Formula	Space group	System	Theory	Result
Li<sub>6</sub>SbBi	R-3m, No. 166	(0001)-plane biaxial strain: -0.5%	SCAN	hole mass (harmonic mean over directions) 0.226 m_e; mean in-plane stress, positive in tension -0.448 GPa
α-beryllium chloride	-	+3.6% biaxial strain parallel to (001), zero out-of-plane strain	rVV10	hole mass (harmonic mean over directions) 3.165 m_e; energy relative to the unstrained cell 3.359 meV/atom; mean in-plane stress, positive in tension 0.749 GPa